First-principles data

[ωB97M-V/SMD//B3LYP-D4] the aqueous cleavage of the Si-N bond of Si(OH)3-NHSiH3 (a cluster model of silicon nitride) by H3PO4, 4 further explicit waters, etchant at 1 mol/L, associative path (remark: this method missed its lab check; ωB97M-V's Si-N barriers are far below those from measured etch rates): effective activation Gibbs energy at 25 °C (maximum rise above the lowest preceding minimum, reactants included) = 38.5 kJ mol⁻¹, per-bond log10 TST rate (rate in s⁻¹) for 1 M etchant at T = 25 °C = 6.0, decimal logarithm of the second-order Eyring rate coefficient per bond in dm³ mol⁻¹ s⁻¹ at 25 °C and infinite dilution = 6.0
[PBE0-D3(BJ)/SMD//B3LYP-D4] Si(OSiH₃)(SiH₃)₂-H cluster (model of silicon's native oxide) with its Si-H bond oxidized by H₂SO₅ in water, 1 mol dm⁻³ preassociated etchant, 3 further water molecules treated explicitly, oxidation in one elementary step (remark: this method missed its lab check; another saddle is lower in this method): effective activation Gibbs energy at 25 °C (maximum rise above the lowest preceding minimum, reactants included) = 120.9 kJ mol⁻¹, log₁₀(k_TST/s⁻¹) per bond (25 °C, [preassociated etchant] = 1 M) = -8.4
[r²SCAN-D4/SMD//B3LYP-D4] In–O bond rupture by aqueous HCl attack on indium silicate modeled as the [In(OH)₃–OSi(OH)₃]⁻ cluster, with 3 extra explicit solvent waters and 1 molar etchant (already assembled), an alternative to the lowest-lying pathway found, new ligand first attaches to the metal center (remark: this method missed its lab check; the metal has fewer neighbors than in many solids, so may react far more easily than its film; the metal may hold too few waters; ωB97M-V's barriers on metals are below measured ones; forms with a further bridge, which can be much lower, were left out): effective activation Gibbs energy at 25 °C (maximum rise above the lowest preceding minimum, reactants included) = 18.5 kJ mol⁻¹
[r²SCAN-D4/SMD//B3LYP-D4] OH⁻-induced Si–H bond rupture in SiH(SiH₃)F-H (a molecular model of silicon) in aqueous media, associative pathway, 3 additional explicit waters, etchant concentration 1 mol/L (remark: this method missed its lab check; another path, with a much lower barrier, may be taken instead; rough, as its top isn't a saddle): effective activation Gibbs energy at 25 °C (maximum rise above the lowest preceding minimum, reactants included) = 30.2 kJ mol⁻¹, per-bond log10 TST rate (rate in s⁻¹) for 1 M etchant at T = 25 °C = 7.5
[ωB97M-V/SMD//B3LYP-D4] oxidative attack of H₂O₂ on the Al–As bond of the AlCl₂(H₂O)–AsH₂ cluster model of AlAs in water, 3 additional explicit waters, etchant concentration 1 mol L⁻¹, via a stepwise oxidation mechanism, not the lowest route located (remark: this method missed its lab check; the metal has fewer neighbors than in many solids, so may react far more easily than its film; the metal may hold too few waters; ωB97M-V's barriers on metals are below measured ones): effective activation Gibbs energy at 25 °C (maximum rise above the lowest preceding minimum, reactants included) = 49.1 kJ mol⁻¹
[PBE0-D3(BJ)/SMD//B3LYP-D4] aqueous cleavage of the Zn-O bond of Zn(OH)(H2O)2-OGa(OH)2(H2O) (a cluster model of an oxide of In, Ga, Zn or Sn, such as IGZO or ITO) by H2O2 (keeping its O-O bond), 3 additional explicit H₂O, etchant at 1 mol L⁻¹, path starting with binding of the new group at the metal center (remark: this method missed its lab check; the metal has fewer neighbors than in many solids, so may react far more easily than its film; the metal may hold too few waters; ωB97M-V's barriers on metals are below measured ones; forms with a further bridge, which can be much lower, were left out): effective activation Gibbs energy at 25 °C (maximum rise above the lowest preceding minimum, reactants included) = 12.0 kJ mol⁻¹, per-bond log10 TST rate (rate in s⁻¹) for 1 M etchant at T = 25 °C = 10.7
[r²SCAN-D4/SMD//B3LYP-D4] attack by water, facilitated by aqueous H₂PO₄⁻, that cleaves the Si–N linkage of a Si(NHSiH₃)₃-NH₂ cluster representing silicon nitride, 3 additional explicit waters, etchant concentration 1 mol/L, associative mechanism, alternative to the lowest-energy path located (remark: this method missed its lab check; ωB97M-V's Si-N barriers are far below those from measured etch rates): effective activation Gibbs energy at 25 °C (maximum rise above the lowest preceding minimum, reactants included) = 48.0 kJ mol⁻¹
[LC-ωPBE-D3(BJ)/SMD//B3LYP-D4] hydrolysis of the Sn–O bond in the SnO cluster model Sn(OH)-OSnOH by H2O in aqueous solution, neat H₂O, hydrolytic route, 3 added explicit H₂O (remark: this method missed its lab check; rough, as its top isn't a saddle; the metal has fewer neighbors than in many solids, so may react far more easily than its film; the metal may hold too few waters; ωB97M-V's barriers on metals are below measured ones; forms with a further bridge, which can be much lower, were left out): effective activation Gibbs energy at 25 °C (maximum rise above the lowest preceding minimum, reactants included) = 21.5 kJ mol⁻¹, common logarithm of the transition-state theory (TST) rate per bond per second in pure water at 25 °C = 9.0
[r²SCAN-D4/SMD//B3LYP-D4] breaking by OH⁻ in the presence of N(CH₃)₄⁺, in water, of the Si-Si bond of an edge SiH₂-Si on a ten-atom silicon cage capped with H (a (100)-face cluster model of silicon), 1 M pre-complexed etchant, +3 explicit H2O, associative route (remark: this method missed its lab check): effective activation Gibbs energy at 25 °C (maximum rise above the lowest preceding minimum, reactants included) = 45.1 kJ mol⁻¹, log₁₀(k_TST/s⁻¹) per bond (25 °C, [preassociated etchant] = 1 M) = 4.9
[PBE0-D3(BJ)/SMD//B3LYP-D4] wet-etch step in which HF in water breaks the Si-O bond of the SiO₂ cluster model Si(OH)₂F-OSi(OH)₃, 1 explicit waters beyond the reactants, c(etchant) = 1 mol/L, associative (remark: this method missed its lab check): effective activation Gibbs energy at 25 °C (maximum rise above the lowest preceding minimum, reactants included) = 56.2 kJ mol⁻¹, per-bond log10 TST rate (rate in s⁻¹) for 1 M etchant at T = 25 °C = 3.0
[LC-ωPBE-D3(BJ)/SMD//B3LYP-D4] aqueous oxidation of the Si-H bond of Si(SiH3)(CH3)(OH)-H (a cluster model of silicon with carbon) by peracetic acid, reactants plus 3 explicit H2O, etchant conc. 1 M, multistep oxidative route (remark: this method missed its lab check): effective activation Gibbs energy at 25 °C (maximum rise above the lowest preceding minimum, reactants included) = 126.1 kJ mol⁻¹, per-bond log10 TST rate (rate in s⁻¹) for 1 M etchant at T = 25 °C = -9.3
[ωB97M-V/C-PCM//B3LYP-D4] the aqueous cleavage of the Si-N bond of SiF3-NHSi(OH)3 (a cluster model of silicon nitride) by acid hydrolysis with H3O⁺, 3 further explicit waters, etchant at 1 mol/L, associative path (remark: this method missed its lab check; ωB97M-V's Si-N barriers are far below those from measured etch rates): effective activation Gibbs energy at 25 °C (maximum rise above the lowest preceding minimum, reactants included) = 75.1 kJ mol⁻¹, per-bond log10 TST rate (rate in s⁻¹) for 1 M etchant at T = 25 °C = -0.4
[PBE0-D3(BJ)/SMD//B3LYP-D4] aqueous-phase scission of the zirconium–oxygen bond in Zr(OH)₃-OZr(OH)₃ (a molecular model for ZrO₂) by the HF₂⁻ ion, 1 further explicit water, 1 mol/L etchant, metal-first pathway (the new group binds the metal first) (remark: this method missed its lab check; the metal has fewer neighbors than in many solids, so may react far more easily than its film; the metal may hold too few waters; with so few waters the barrier may be far off; ωB97M-V's barriers on metals are below measured ones; forms with a further bridge, which can be much lower, were left out): effective activation Gibbs energy at 25 °C (maximum rise above the lowest preceding minimum, reactants included) = 53.4 kJ mol⁻¹, per-bond log10 TST rate (rate in s⁻¹) for 1 M etchant at T = 25 °C = 3.4
[r²SCAN-D4/SMD//B3LYP-D4] Si–H oxidation in Si(SiH₃)₃–H (Si cluster model) by H₂O₂(aq), extra explicit H2O: 2, etchant: 1 M, path: alternative to the lowest found, mechanism: one-step oxidation (remark: this method missed its lab check; a closed shell was kept, though an open one is lower): effective activation Gibbs energy at 25 °C (maximum rise above the lowest preceding minimum, reactants included) = 96.1 kJ mol⁻¹
[PBE0-D3(BJ)/SMD//B3LYP-D4] aqueous Ge-Si scission with F⁻ as the etching species (GeH₂F-SiH₃ cluster for SiGe), 3 additional explicit water molecules, 1 M etchant, direct pathway without adduct formation (remark: this method missed its lab check; ωB97M-V's barriers for Ge and SiGe are far above those from measured etch rates): effective activation Gibbs energy at 25 °C (maximum rise above the lowest preceding minimum, reactants included) = 148.7 kJ mol⁻¹, per-bond log10 TST rate (rate in s⁻¹) for 1 M etchant at T = 25 °C = -13.3
[PBE0-D3(BJ)/SMD//B3LYP-D4] the aqueous cleavage of the Si-O bond of Si(CH3)(OH)2-OSi(OH)3 (a cluster model of a low-k organosilicate) by HF2⁻ with NH4⁺, 3 further explicit waters, etchant at 1 mol/L, its parts already together, an alternative to the lowest path found, associative path (remark: this method missed its lab check): effective activation Gibbs energy at 25 °C (maximum rise above the lowest preceding minimum, reactants included) = 63.9 kJ mol⁻¹
[r²SCAN-D4/SMD//B3LYP-D4] Ti–O bond cleavage by F⁻ in the titanium silicate cluster model Ti(OSiH₃)₂(OH)-OSiH₃ in aqueous solution, 3 additional explicit H₂O, etchant at 1 mol L⁻¹, path starting with binding of the new group at the metal center (remark: this method missed its lab check; the metal has fewer neighbors than in many solids, so may react far more easily than its film; the metal may hold too few waters; ωB97M-V's barriers on metals are below measured ones; forms with a further bridge, which can be much lower, were left out): effective activation Gibbs energy at 25 °C (maximum rise above the lowest preceding minimum, reactants included) = 33.9 kJ mol⁻¹, per-bond log10 TST rate (rate in s⁻¹) for 1 M etchant at T = 25 °C = 6.9
[DLPNO-CCSD(T)/CBS//B3LYP-D4 plus ωB97M-V/SMD solvation] reaction SiH₂(SiH₃)-SiH₃ + HF₂⁻ (Si-Si cleavage, aqueous, Si cluster model), 1 explicit waters beyond the reactants, c(etchant) = 1 mol/L, associative (remark: this method missed its lab check; with so few waters the barrier may be far off): effective activation Gibbs energy at 25 °C (maximum rise above the lowest preceding minimum, reactants included) = 122.7 kJ mol⁻¹, per-bond log10 TST rate (rate in s⁻¹) for 1 M etchant at T = 25 °C = -8.7
[ωB97M-V/SMD//B3LYP-D4] Si-Si bond cleavage in Si(OH)₃-SiH₂SiH₃ (a cluster model of silicon) by HF in aqueous solution, associative pathway, 3 additional explicit waters, etchant concentration 1 mol/L (remark: this method missed its lab check): effective activation Gibbs energy at 25 °C (maximum rise above the lowest preceding minimum, reactants included) = 64.8 kJ mol⁻¹, per-bond log10 TST rate (rate in s⁻¹) for 1 M etchant at T = 25 °C = 1.4, decimal logarithm of the second-order Eyring rate coefficient per bond in dm³ mol⁻¹ s⁻¹ at 25 °C and infinite dilution = 1.4
[ωB97M-V/SMD//B3LYP-D4] the aqueous cleavage of the Ti-N bond of Ti(NH2)3-NHTi(NH2)3 (a cluster model of a nitrogen-rich nitride of Ti) by HCl, 3 further explicit waters, etchant at 1 mol/L, its parts already together, direct path with no adduct (remark: this method missed its lab check; the metal has fewer neighbors than in many solids, so may react far more easily than its film; the metal may hold too few waters; ωB97M-V's barriers on metals are below measured ones; forms with a further bridge, which can be much lower, were left out): effective activation Gibbs energy at 25 °C (maximum rise above the lowest preceding minimum, reactants included) = 71.6 kJ mol⁻¹, log₁₀(k_TST/s⁻¹) per bond (25 °C, [preassociated etchant] = 1 M) = 0.3
[r²SCAN-D4/SMD//B3LYP-D4] Si–Ge bond cleavage in SiH(OH)₂-GeH₃ (a cluster model of SiGe) by HF together with H₃O⁺ in aqueous solution, 1 M pre-complexed etchant, +3 explicit H2O, associative route (remark: this method missed its lab check; ωB97M-V's barriers for Ge and SiGe are far above those from measured etch rates): effective activation Gibbs energy at 25 °C (maximum rise above the lowest preceding minimum, reactants included) = 75.3 kJ mol⁻¹, log₁₀(k_TST/s⁻¹) per bond (25 °C, [preassociated etchant] = 1 M) = -0.4
[LC-ωPBE-D3(BJ)/SMD//B3LYP-D4] wet-chemical oxidation of the Si-Si bond in the SiGe model cluster SiF₃-Si(GeH₃)₃ by aqueous HO₂⁻, 3 further explicit waters, etchant at 1 mol/L, a second alternative to the lowest path found, multistep oxidation (remark: this method missed its lab check; rough, as a constrained structure stands in for a saddle): effective activation Gibbs energy at 25 °C (maximum rise above the lowest preceding minimum, reactants included) = 106.8 kJ mol⁻¹
[ωB97M-V/C-PCM//B3LYP-D4] Si-N cleavage by F⁻(aq) + NH₄⁺(aq) in Si(NH₂)F₂-NHSiH₃ (SiN cluster model), extra explicit H2O: 3, etchant: 1 mol/L, preassociated, mechanism: associative, path: alternative to lowest found (remark: this method missed its lab check; the vibrations don't confirm a saddle; ωB97M-V's Si-N barriers are far below those from measured etch rates): effective activation Gibbs energy at 25 °C (maximum rise above the lowest preceding minimum, reactants included) = 37.7 kJ mol⁻¹
[ωB97M-V/C-PCM//B3LYP-D4] the aqueous cleavage of the Si-N bond of Si(OH)3-NH2 (a cluster model of silicon nitride) by HF, 4 further explicit waters, etchant at 1 mol/L, associative path (remark: this method missed its lab check; ωB97M-V's Si-N barriers are far below those from measured etch rates): effective activation Gibbs energy at 25 °C (maximum rise above the lowest preceding minimum, reactants included) = 14.4 kJ mol⁻¹, per-bond log10 TST rate (rate in s⁻¹) for 1 M etchant at T = 25 °C = 10.3
[ωB97M-V/C-PCM//B3LYP-D4] OH⁻-driven cleavage of the Si-O linkage of Si(OH)₂F-OH in water, associative pathway, 3 additional explicit waters, etchant concentration 1 mol/L (remark: this method missed its lab check): effective activation Gibbs energy at 25 °C (maximum rise above the lowest preceding minimum, reactants included) = 48.5 kJ mol⁻¹, per-bond log10 TST rate (rate in s⁻¹) for 1 M etchant at T = 25 °C = 4.3
[r²SCAN-D4/SMD//B3LYP-D4] the aqueous cleavage of the Si-N bond of Si(NH2)3-NH2 (a cluster model of silicon nitride) by HF, 6 further explicit waters, etchant at 1 mol/L, associative path (remark: this method missed its lab check; ωB97M-V's Si-N barriers are far below those from measured etch rates): effective activation Gibbs energy at 25 °C (maximum rise above the lowest preceding minimum, reactants included) = 25.9 kJ mol⁻¹, per-bond log10 TST rate (rate in s⁻¹) for 1 M etchant at T = 25 °C = 8.3
[ωB97M-V/SMD//B3LYP-D4] F⁻ attack on the germanium model cluster Ge(OH)₂F-GeH₃ with Ge–Ge bond rupture in aqueous solution, 3 additional explicit waters, etchant concentration 1 mol/L, associative mechanism, alternative to the lowest-energy path located (remark: this method missed its lab check; ωB97M-V's barriers for Ge and SiGe are far above those from measured etch rates): effective activation Gibbs energy at 25 °C (maximum rise above the lowest preceding minimum, reactants included) = 140.9 kJ mol⁻¹
[ωB97M-V/SMD//B3LYP-D4] Sn(OH)₃–OSn(OH)₃ + H2O (aqueous Sn–O cleavage assisted by NH₃, SnO₂ cluster model), 1 M etchant, +3 explicit H2O, hydrolytic cleavage (remark: this method missed its lab check; the metal has fewer neighbors than in many solids, so may react far more easily than its film; the metal may hold too few waters; ωB97M-V's barriers on metals are below measured ones; forms with a further bridge, which can be much lower, were left out): effective activation Gibbs energy at 25 °C (maximum rise above the lowest preceding minimum, reactants included) = 47.2 kJ mol⁻¹, per-bond log10 TST rate (rate in s⁻¹) for 1 M etchant at T = 25 °C = 4.5
[r²SCAN-D4/SMD//B3LYP-D4] aqueous oxidation of the Ge-Ge bond of GeH3-GeH3 (a cluster model of germanium) by H2O2, microsolvated by 3 additional waters, 1 mol/L etchant, concerted oxidation (remark: this method missed its lab check; another saddle is lower in this method; ωB97M-V's barriers for Ge and SiGe are far above those from measured etch rates): effective activation Gibbs energy at 25 °C (maximum rise above the lowest preceding minimum, reactants included) = 136.0 kJ mol⁻¹, per-bond log10 TST rate (rate in s⁻¹) for 1 M etchant at T = 25 °C = -11.0
[ωB97M-V/C-PCM//B3LYP-D4] aqueous cleavage of the Si-O bond of Si(C(CH3)3)(CH3)2-OSiH3 (a cluster model of a silylated oxide or low-k film) by HF with H3O⁺, direct reaction with 1 M pre-associated etchant without forming an adduct, 3 extra explicit solvent waters (remark: this method missed its lab check): effective activation Gibbs energy at 25 °C (maximum rise above the lowest preceding minimum, reactants included) = 102.8 kJ mol⁻¹, log₁₀(k_TST/s⁻¹) per bond (25 °C, [preassociated etchant] = 1 M) = -5.2
[ωB97M-V/SMD//B3LYP-D4] wet-chemical oxidation of the Ge-Ge bond in the germanium model cluster GeH(OH)₂-GeH₃ by aqueous H₂O₂ containing HCl, stepwise oxidation by 1 molar preassociated etchant with 3 added explicit waters (remark: this method missed its lab check; B3LYP-D4 and ωB97M-V disagree, so the saddle may be misplaced; probably too high, as this functional overestimates saddles with a long O-O bond; ωB97M-V's barriers for Ge and SiGe are far above those from measured etch rates): effective activation Gibbs energy at 25 °C (maximum rise above the lowest preceding minimum, reactants included) = 141.0 kJ mol⁻¹, log₁₀(k_TST/s⁻¹) per bond (25 °C, [preassociated etchant] = 1 M) = -11.9
[LC-ωPBE-D3(BJ)/SMD//B3LYP-D4] hydrolysis of the In–Sb bond in the InSb cluster model In(OH)₂(H₂O)-SbH₂ by H2O in aqueous solution, 3 further explicit waters, in pure water, an alternative to the lowest path found, hydrolysis (remark: this method missed its lab check; rough, as a constrained structure stands in for a saddle; the metal has fewer neighbors than in many solids, so may react far more easily than its film; the metal may hold too few waters; ωB97M-V's barriers on metals are below measured ones): effective activation Gibbs energy at 25 °C (maximum rise above the lowest preceding minimum, reactants included) = 109.6 kJ mol⁻¹